Computed values

[r2SCAN] MgSc2S4 (magnesium scandium sulfide) in No. 62: nearest-neighbour Mg–S distance = 2.37 angstrom, nearest-neighbour Sc–S distance = 2.52 angstrom
[r2SCAN] KPbBrF2 in No. 63: nearest-neighbour Pb–F distance = 2.36 angstrom, nearest-neighbour K–F distance = 2.63 angstrom, nearest-neighbour K–Br distance = 3.39 angstrom
[r2SCAN] InGa5Al in P4/mmm: nearest-neighbour Ga–Al distance = 2.86 angstrom, shortest Ga–Ga distance = 2.86 angstrom, nearest-neighbour In–Ga distance = 2.95 angstrom
[r2SCAN] Ta4Nb3W in No. 53: shortest Ta–Ta distance = 2.82 angstrom, nearest-neighbour Ta–W distance = 2.82 angstrom, nearest-neighbour Ta–Nb distance = 2.83 angstrom, shortest Nb–Nb distance = 2.86 angstrom
[r2SCAN] HfNiRhGa in No. 216: nearest-neighbour Hf–Ni distance = 2.67 angstrom, nearest-neighbour Hf–Rh distance = 2.67 angstrom, nearest-neighbour Ni–Ga distance = 2.67 angstrom
[r2SCAN] Sr2Mg12Au7 in No. 174: nearest-neighbour Mg–Au distance = 2.67 angstrom, nearest-neighbour Sr–Au distance = 3.38 angstrom
[r2SCAN+rVV10] Rb3PrTb2Se6 in No. 12: nearest-neighbour Tb–Se distance = 2.90 angstrom, nearest-neighbour Pr–Se distance = 2.98 angstrom, nearest-neighbour Rb–Se distance = 3.37 angstrom
[r2SCAN] Hf2FeCoRh2Al2 in No. 115: nearest-neighbour Co–Al distance = 2.66 angstrom, nearest-neighbour Fe–Al distance = 2.66 angstrom, nearest-neighbour Hf–Fe distance = 2.66 angstrom, nearest-neighbour Hf–Rh distance = 2.66 angstrom, nearest-neighbour Rh–Al distance = 2.66 angstrom
[r2SCAN+rVV10] C9H9NNaO7PS in No. 2: nearest-neighbour O–H distance = 1.02 angstrom, nearest-neighbour C–H distance = 1.08 angstrom, nearest-neighbour C–O distance = 1.22 angstrom, shortest C–C distance = 1.37 angstrom, nearest-neighbour C–N distance = 1.37 angstrom, nearest-neighbour P–H distance = 1.40 angstrom
[r2SCAN] SrMnFeAs2 in No. 119: nearest-neighbour Fe–As distance = 2.49 angstrom, nearest-neighbour Mn–As distance = 2.49 angstrom, nearest-neighbour Sr–As distance = 3.34 angstrom
[r2SCAN+rVV10] C17H12I2N2O2 in No. 5: nearest-neighbour C–H distance = 1.08 angstrom, nearest-neighbour C–O distance = 1.21 angstrom, nearest-neighbour C–N distance = 1.35 angstrom, shortest C–C distance = 1.36 angstrom, nearest-neighbour C–I distance = 2.10 angstrom
[r2SCAN+rVV10] Rb2ZrBr2Cl4 in No. 139: nearest-neighbour Zr–Cl distance = 2.46 angstrom, nearest-neighbour Zr–Br distance = 2.63 angstrom, nearest-neighbour Rb–Br distance = 3.61 angstrom